DFT results

We ran optB88-vdW//rev-vdW-DF2 on the reaction HF* → F* + H* on Mo(110) precovered with 10.7 O per nm² (1.12 nm² cell) (remark: the same calculation in rev-vdW-DF2 missed its lab check on clean surfaces' barriers; the layer rearranges into a lower form than its reference; the layer has a lower arrangement that the search missed) and found that its reverse activation barrier from the separately adsorbed products is 1.97 eV.